DFT results

compound & symmetry & functional & remark & B/G & longitudinal sound velocity [km/s] & shear wave velocity [km/s] & mean sound velocity vm [km/s] & TD [K] & amorphous limit of the lattice thermal conductivity [W/(m K)] \\
\hline
Mo3Co3N & Fd-3m & r2SCAN & metallic, and in good metals electrons carry most of the heat & 2.42 & 6.47 & 3.34 & 3.74 & 487 & 1.4 \\
Sr2FeAlO6 & Fm-3m, no. 225 & r2SCAN+U & - & 1.42 & 7.58 & 4.57 & 5.05 & 680 & 1.9 \\
NaPt2Se3 & P6_3mc, no. 186 & r2SCAN & - & 2.20 & 2.75 & 1.46 & 1.63 & 171 & 0.39 \\
YAuZnGa2 & I-4m2 & r2SCAN & metallic, and in good metals electrons carry most of the heat & 2.53 & 4.16 & 2.11 & 2.37 & 266 & 0.66 \\
LaRh6Bi4 & P-6m2, no. 187 & r2SCAN & metallic, and in good metals electrons carry most of the heat & 4.92 & 3.83 & 1.53 & 1.73 & 190 & 0.52 \\
Sr3Ga2Sn4 & C2/m & r2SCAN & metallic, and in good metals electrons carry most of the heat & 1.79 & 3.59 & 2.03 & 2.26 & 217 & 0.44 \\
RhGa2Al & Cmcm, no. 63 & r2SCAN & metallic, and in good metals electrons carry most of the heat & 2.39 & 5.01 & 2.59 & 2.90 & 350 & 0.93 \\
SrNb4O8 & Cm, no. 8 & r2SCAN & metallic, and in good metals electrons carry most of the heat & 1.71 & 7.09 & 4.06 & 4.52 & 577 & 1.6 \\